First-principles data

clean Mo(110) surface, C atom (bonded to H and 2 C, and to Mo of the surface; C-C 1.43 to 1.45 Å, C-surface Mo 2.53 Å) of intact adsorbed pyridine, coverage 0.89 × 10¹⁴ cm⁻² / r²SCAN on r²SCAN+rVV10 geometries / Bader effective charge of carbon in the ground state -0.27 e / Bader charge of C with the core hole (hole charge included) -1.25 e / core-hole-induced increase in the adsorbate's Bader electron count (overestimates CT) 0.83
2H-AlN, Ta_i center, under the most favourable growth conditions for the dopant, Δμ_Ta = -0.18 eV relative to the elemental phase / r²SCAN with HSE06 band edges (remark: a lower state may be missing; not checked against measurements) / ΔEf(q = +2) with the Fermi energy at the VBM 4.54 eV / ΔEf(q = +1) with the Fermi energy at the VBM 8.17 eV / ΔEf(q = 0) with the Fermi energy at the VBM 12.50 eV / ΔEf(q = -1) with the Fermi energy at the VBM 17.42 eV
gas-phase reaction InCl2(iPr-amd) → InCl2 + iPr-amd, iPr-amd: N,N'-diisopropylacetamidinato / a collision-limit estimate on ωB97M(2)//PBE0-D3(BJ) (remark: not checked against measurements) / common logarithm of an upper bound on the high-pressure-limit rate constant in s⁻¹ at 200 °C -20.3 / common logarithm of an upper bound on the high-pressure-limit rate constant in s⁻¹ at 300 °C -13.1 / common logarithm of an upper bound on the high-pressure-limit rate constant in s⁻¹ at 400 °C -8.1
amorphous In-Ga-O with In:Ga = 3:1, Ga atom (bonded to 4 O; 3.45 Å from the defect) at interstitial H (charge -1; as H on metal; nearest metals In at 1.8 Å, In at 2.0 Å, Ga at 3.3 Å, Ga at 3.4 Å and Ga at 3.5 Å) / DFT (r2SCAN) (remark: such values missed their lab check; a learned potential made the glass; usually not the lowest form at this charge; includes a lasting rearrangement of the glass) / C_Q (e²qQ/h) of ⁷¹Ga -18.8 MHz / quadrupole asymmetry parameter η 0.60